We ran DFT-PBEsol on NbCr2InB4 (Pmmm) and found that its Θ$_D$ (elastic) is 601.7 K. When Sc$_2$Co$_2$Al (Immm) is calculated with DFT-PBEsol, the Θ$_D$ (elastic) is 386.1 K. When Sr$_2$SiO$_4$ (distrontium silicate) (I4/mmm) is calculated with DFT (LDA), the Θ$_D$ (elastic) is 605.3 K. When Ac$_2$CrAlO$_6$ (P4/mmm) is calculated with DFT-PBEsol (remark: not the ground state), the Θ$_D$ (elastic) is 542.0 K. We ran DFT-r2SCAN on TaCu$_3$Al (Cmcm) and found that its Θ$_D$ (elastic) is 347.1 K. We ran DFT-PBEsol on Sc$_4$ZrFe$_5$ (P4/mmm) (at 6 GPa) and found that its Θ$_D$ (elastic) is 419.1 K. We ran DFT-HSE06 on CaYIr2Ga (Imm2) and found that its Θ$_D$ (elastic) is 264.6 K. When Ca$_2$SnN$_2$ (C2/m) is calculated with DFT-PBEsol, the Θ$_D$ (elastic) is 439.2 K. We ran SevenNet-0 (machine-learned potential) on CaGaF$_5$ (C2/m) and found that its Θ$_D$ (elastic) is 429.5 K. When La2CdZnSb2O2 (P-4m2) is calculated with DFT-PBEsol, the Θ$_D$ (elastic) is 220.8 K. When Pb$_3$ZnSe$_2$Te$_2$ (Pmm2) is calculated with DFT-PBEsol, the Θ$_D$ (elastic) is 176.4 K. When YGa$_2$AlN$_4$ (I-4) is calculated with DFT-r2SCAN, the Θ$_D$ (elastic) is 507.0 K. When ScAsO$_3$ (R3m) is calculated with DFT-PBEsol, the Θ$_D$ (elastic) is 387.8 K. When Ba2MnWO6 (barium manganese tungstate) (No. 139) is calculated with DFT-PBEsol (remark: not the ground state), the Θ$_D$ (elastic) is 366.4 K. When Ti3SiB (Cmcm) (on the lattice of Ti3SiC) is calculated with DFT-r2SCAN, the Θ$_D$ (elastic) is 668.7 K. When Al$_3$Ga$_2$N$_5$ (I-4m2) is calculated with DFT-PBEsol, the Θ$_D$ (elastic) is 755.0 K and the harmonic mean of the directional hole effective masses is 0.622 m0. When Na2BeGeSb2 (P3m1) is calculated with DFT-PBEsol, the Θ$_D$ (elastic) is 233.0 K. We ran DFT-r2SCAN on Ba5Bi2OS (P4/mmm) and found that its Θ$_D$ (elastic) is 192.2 K. When HfTi$_2$PdNi$_3$As$_4$ (Pm) is calculated with DFT-r2SCAN, the Θ$_D$ (elastic) is 374.8 K. When Cd$_4$HgZnTe$_6$ (P3m1) is calculated with SG4, the Θ$_D$ (elastic) is 155.9 K. We ran DFT-PBEsol on Sc3Pd4Zn2 (C2/m) and found that its Θ$_D$ (elastic) is 286.2 K. We ran DFT-r2SCAN on RuNi$_3$ (Pm-3m) (on the lattice of RuPd3) and found that its Θ$_D$ (elastic) is 317.5 K. When ScInAl$_2$O$_6$ (Cm) is calculated with DFT-PBEsol, the Θ$_D$ (elastic) is 450.9 K. When Ta$_4$IrZn$_3$ (Pmmm) is calculated with DFT-r2SCAN, the Θ$_D$ (elastic) is 305.0 K.